DFT results

With DFT (LDA), we obtain for NiO6Y2Zn (space group R-3) (remark: doubtful: it includes the strain energy of another functional's geometry) a heat of formation of -2.59 eV per atom. With LAK, we obtain for Si3Sr2 (space group Cmcm) (remark: doubtful: it includes the strain energy of another functional's geometry) a heat of formation of -0.34 eV per atom. Calculations on Ta5Nb2MoC8 (space group Pm) with DFT-r2SCAN yield a heat of formation of -0.28 eV per atom. Calculations on Fe3Hf4Mn (space group P4/mmm) with DFT-r2SCAN yield a heat of formation of -0.09 eV per atom. Calculations on Si2W (space group Cmcm) with RPA@r2SCAN yield a heat of formation of 0.02 eV per atom. In the lab, Si2W (tetragonal, I4/mmm) shows a formation enthalpy of -92.9 kJ/mol. Calculations on Nb4Pd7Pt5 (space group Cm) with DFT-r2SCAN yield a heat of formation of -0.60 eV per atom. Calculations on Zr2In (space group P63/mmc) with DFT-r2SCAN yield a heat of formation of -0.35 eV per atom. Calculations on GaSr3Zn3 (space group P-1) with DFT-HSE06 (remark: doubtful: it includes the strain energy of another functional's geometry) yield a heat of formation of -0.23 eV per atom. Calculations on CrScW4 (space group Cm) with DFT-r2SCAN yield a heat of formation of 0.20 eV per atom. Calculations on BaSe2Te (space group P4mm) with PBEsol+D3(BJ) yield a heat of formation of -1.09 eV per atom. Calculations on F4Fr2Mg (space group I4/mmm) with PET-MAD-S 1.6 (machine-learned potential) yield a heat of formation of -3.28 eV per atom. Calculations on Bi2Cs2O5 (space group P1) with DFT-PBEsol (remark: doubtful: a reported test of magnetic order or of stability may not show what is said of it) yield a heat of formation of -1.30 eV per atom. With AM05, we obtain for Ba2MgAgAl4 (space group C2/m) (remark: doubtful: it includes the strain energy of another functional's geometry) a heat of formation of -0.09 eV per atom. Calculations on Mg2NiS4 (space group Imma) with MACE-MPA-0 (machine-learned potential) yield a heat of formation of -0.71 eV per atom. Calculations on Ga5Al3Se5S3 (space group P3m1) with PBEsol+D3(BJ) (remark: doubtful: it includes the strain energy of another functional's geometry) yield a heat of formation of -0.63 eV per atom. Calculations on Mo3CP (space group Cmcm) with DFT-PBEsol yield a heat of formation of -0.34 eV per atom.